Task: estimate the rev-vdW-DF2//r2SCAN+rVV10 result for the etch step (*O)3SiF + H(g) → (*O)2SiF• + *OH (H• breaking the Si-O back bond, from the O side) on a-SiO2 surface, OH coverage 4.1 nm⁻² (four-coordinate silicon site, initial bond distances 1.58 Å to fluorine and 1.60, 1.61 and 1.63 Å to oxygen, 1.45 nm² cell) (remark: r2SCAN+rVV10 missed its lab check on barriers; one patch of a glass that a learned potential made; one site of one small amorphous model; semilocal DFT tends to lower or remove radicals' barriers; the reference surface relaxed to a lower form; the surface is metastable, as it has a lower form).
Answer: activation barrier relative to the adsorbed state 1.15 eV, TS energy relative to separated reactants 1.06 eV, Ea,rev 1.56 eV and overall barrier (largest rise from any state to a later one) 1.15 eV

Q: What does HSE06-D3(BJ)//r2SCAN+rVV10 with a CCSD(T) cluster correction give for the etch step (*Si)SiHCl2 + HF(g) + H2O(g) → *SiH + H2O(g) + SiHCl2F(g) (HF breaking the last Si-Si back bond, with H2O as the proton's relay) on H-terminated Si(111) (one H per surface Si atom) (simulation cell of 1.15 nm²) (remark: r2SCAN+rVV10 missed its lab check on barriers; a lower path may exist)?
A: The activation barrier relative to the adsorbed reactants is 2.35 eV, the barrier height relative to the separated reactants is 1.68 eV and the reverse barrier height measured from the adsorbed product state is 3.17 eV.